First-principles data

Pm-3m Ti3AlC(100) on Fm-3m Al(100) was studied in r2SCAN+rVV10, where its separation work equals 2.59 J/m², its d$_{min}$ (film–substrate) equals 2.61 Å and its interfacial contact potential equals -0.705 eV.
the cubic TiTc(111)/orthorhombic Ag$_3$PS$_4$(010) interface was studied in r2SCAN+rVV10 with HSE06 band edges (remark: this method failed a lab check: a barrier's change between two metals on one substrate), where its φ$_{Bn}$ equals 1.58 eV and its φ$_{Bp}$ equals 0.713 eV.
a vertical BiOBr/SnS$_2$ heterostructure of monolayers was studied in r2SCAN+rVV10 with HSE06 band edges, where its CBO (BiOBr − SnS$_2$) equals 0.0579 eV.
the orthorhombic Sr$_2$GeSe$_4$(100)/cubic GaN(110) interface was studied in r2SCAN+rVV10, where its separation work equals 0.772 J/m², its d$_{min}$ (film–substrate) equals 2.45 Å and its interfacial dipole equals -0.915 eV.
Within r2SCAN+rVV10, the hexagonal Tm(10$\bar{1}$0)/tetragonal Nb$_5$Si$_3$(100) interface is found to have a separation work of 3.14 J/m², a d$_{min}$ (film–substrate) of 2.71 Å and an interfacial contact potential of -0.808 eV.
Within r2SCAN+rVV10, the cubic Ag(110)/tetragonal HfO$_2$(100) interface, coincidence cell 2 (remark: this method failed a lab check: work of separation) is found to have a separation work of 0.903 J/m².
Within r2SCAN meta-GGA, LaMoN$_3$ (space group C2/c, No. 15) is found to have a calculated E$_g$ of 2.41 eV.
the a-Al$_{0.9}$Nb$_{0.1}$O$_{1.6}$/GaN interface was studied in r2SCAN with hybrid band edges (remark: a learned potential made the glass), where its valence band offset (hole barrier) equals 1.33 eV.
VRh$_2$ (space group Pnma, No. 62) was studied in r2SCAN meta-GGA, where its average volume per atom equals 13.6 Å^3/atom.
R32 Ni3S2(10-11) on Ia-3 Mg3P2(100) was studied in r2SCAN+rVV10 with HSE06 band edges (remark: this method failed a lab check: a barrier's change between two metals on one substrate), where its φ$_{Bn}$ equals 0.610 eV and its φ$_{Bp}$ equals 1.62 eV.
Al(111) on MgO(110) (rock salt structure) was studied in r2SCAN+rVV10 with HSE06 band edges, where its φ$_{Bn}$ equals 2.19 eV.
R-3m Sb2Te2Se(0001) on F-43m InP(111)B was studied in r2SCAN+rVV10 with HSE06 band edges, where its VBO (Sb$_2$Te$_2$Se − InP) equals -0.0895 eV and its CBO (Sb$_2$Te$_2$Se − InP) equals -1.26 eV.
the orthorhombic NiFe$_2$O$_4$(011) [spinel (111)]/orthorhombic FeAs$_2$(010) interface was studied in r2SCAN+rVV10, where its separation work equals 1.84 J/m², its d$_{min}$ (film–substrate) equals 1.77 Å and its interfacial dipole equals 0.933 eV.
Pmmn RuB2(001) on P42/mnm MgH2(100) was studied in r2SCAN+rVV10 with HSE06 band edges (remark: this method failed a lab check: a barrier's change between two metals on one substrate), where its φ$_{Bn}$ equals 1.66 eV and its φ$_{Bp}$ equals 3.22 eV.
Within r2SCAN+rVV10, Fm-3m LiH(100) on P42/mnm TiO2(100), fit 3 is found to have a separation work of 0.906 J/m², a d$_{min}$ (film–substrate) of 1.79 Å and an interfacial dipole of -1.46 eV.
CdGa$_4$As$_4$S (space group R3m, No. 160) was studied in HSE06 hybrid DFT, where its calculated E$_g$ equals 1.33 eV.
Within r2SCAN+rVV10, Pnnm Pd2B(101) on Pnnm FeAs2(010) (remark: this method failed a lab check: work of separation) is found to have a separation work of 2.05 J/m².
a cubic Na$_2$Te(111)/rhombohedral Cr$_2$O$_3$(0001) junction was studied in r2SCAN+rVV10 with HSE06 band edges, where its VBO (Na$_2$Te − Cr$_2$O$_3$) equals 1.07 eV and its CBO (Na$_2$Te − Cr$_2$O$_3$) equals -0.758 eV.
Within r2SCAN+rVV10 with HSE06 band edges, a vertical ZrSe$_2$/Mo$_x$W$_{1-x}$S$_2$ (x = 0.25) heterostructure of monolayers is found to have a CBO (ZrSe$_2$ − Mo$_{0.25}$W$_{0.75}$S$_2$) of -0.989 eV.
the cubic YSb(100)/hexagonal NaO(10$\bar{1}$0) interface was studied in r2SCAN+rVV10 with HSE06 band edges (remark: this method failed a lab check: a barrier's change between two metals on one substrate), where its φ$_{Bn}$ equals 1.34 eV and its φ$_{Bp}$ equals 2.63 eV.
a cubic ZnAl$_2$S$_4$(110)/cubic GaAs(110) junction was studied in r2SCAN+rVV10 with HSE06 band edges, where its VBO (ZnAl$_2$S$_4$ − GaAs) equals -1.79 eV and its CBO (ZnAl$_2$S$_4$ − GaAs) equals 0.319 eV.
the monoclinic BiSe$_2$(100)/hexagonal CrSi$_2$(10$\bar{1}$0) interface was studied in r2SCAN+rVV10, where its d$_{min}$ (film–substrate) equals 2.38 Å.
Within r2SCAN+rVV10 with HSE06 band edges, Ima2 Ca2Ga2O5(110) on Fd-3m Si(100) is found to have a VBO (Ca$_2$Ga$_2$O$_5$ − Si) of -2.42 eV and a CBO (Ca$_2$Ga$_2$O$_5$ − Si) of 0.472 eV.
Within r2SCAN meta-GGA, ZrGe2 on AlP(001) is found to have an interfacial energy γ of 0.511 J/m².